First-principles data

B3LYP-D4/C-PCM predicts that the first transition structure for solution-phase (water) scission of the Si–N linkage of Si(NH2)F2–N(SiH3)2, a silicon nitride cluster model, by OH⁻ with N(CH3)4⁺ (3 further explicit waters, etchant at 1 mol/L, its parts already together, associative path; at this point: Si-O forms and H transfer) has a distance between the central Si and the leaving N of 1.708 Å, a magnitude of the unstable-mode frequency of 35 cm-1, a bond-forming Si–O distance of 2.927 Å and an angle θ between the incipient bond and the bond to the leaving group (LG) of 80 °.